Computed values

Calculations on FeGeSi (Ima2, orthorhombic) with PET-OMat-S (machine-learned potential) yield an incompressibility of 142 GPa. With SevenNet-l3i5 (machine-learned potential), we obtain for CuBiO$_{3}$ (R-3c, rhombohedral) an incompressibility of 92 GPa. With PBE+D3(BJ), we obtain for beta-gallium(II) sulfide an incompressibility of 34 GPa. In the lab, GaS (P63/mmc) shows a bulk modulus of 37 GPa. With DFT-PBEsol, we obtain for SnGeSi2O8 (C2) an incompressibility of 14 GPa. Calculations on CsGeCl3 (Pm-3m) (on the lattice of CsGeBr3) with AM05 yield an incompressibility of 14 GPa. With DFT-PBE, we obtain for KScSTe (R3m) an incompressibility of 39 GPa. With PET-OMat-S+D3(BJ) (machine-learned potential), we obtain for ScAsSe$_{2}$Te (R3m, rhombohedral) an incompressibility of 46 GPa. Calculations on L12 NiPt$_{3}$ with DFT-PBE (remark: not the ground state) yield an incompressibility of 233 GPa. With MACE-MPA-0 (machine-learned potential), we obtain for Ge$_{2}$TiSnO$_{6}$ (R3m, rhombohedral) an incompressibility of 83 GPa. Calculations on Na5LiF6 (C2/m) with PET-MAD-S 1.6 (machine-learned potential) yield an incompressibility of 55 GPa. With DFT-PBEsol, we obtain for Cd$_{3}$Hg$_{3}$SSe$_{5}$ (P3m1, trigonal) an incompressibility of 53 GPa. Calculations on InGaAlAs$_{3}$ (P3m1, trigonal) with DFT-PBE yield an incompressibility of 55 GPa. With EAM (force field), we obtain for Au$_{2}$Ag$_{3}$Pd$_{3}$ (P4mm, tetragonal) an incompressibility of 143 GPa. With PET-OMat-S (machine-learned potential), we obtain for TaCrC$_{2}$ (P4/mmm, tetragonal) an incompressibility of 244 GPa. With PET-MAD-S 1.6 (machine-learned potential), we obtain for HfTeF$_{2}$ (P4/mmm, tetragonal) an incompressibility of 81 GPa. Calculations on FeCoNi$_{2}$ (R-3m, rhombohedral) with EAM (force field) yield an incompressibility of 160 GPa. Calculations on HfZrN$_{2}$ (P4/mmm, tetragonal) with PET-OMat-S (machine-learned potential) yield an incompressibility of 247 GPa. With PET-OMat-S (machine-learned potential), we obtain for IrCo (Pm) an incompressibility of 210 GPa. Calculations on Zr$_{2}$Ta$_{5}$C$_{7}$ (C2/m, monoclinic) with DFT-PBEsol yield an incompressibility of 312 GPa. Calculations on NaSbSe$_{2}$ (R-3m, rhombohedral) with SevenNet-l3i5+D3(BJ) (machine-learned potential) yield an incompressibility of 41 GPa. With DFT-r2SCAN, we obtain for ThSbTe (P4/nmm) an incompressibility of 73 GPa. With PBE+D3, we obtain for In$_{2}$SeS (P-6m2, hexagonal) an incompressibility of 30 GPa. Calculations on B1 indium nitride with MACE-MPA-0 (machine-learned potential) yield an incompressibility of 170 GPa. In experiments on it, the bulk modulus is 170 GPa (rocksalt). Calculations on YHfZr$_{2}$ (P3m1, trigonal) with MACE-MPA-0 (machine-learned potential) yield an incompressibility of 84 GPa.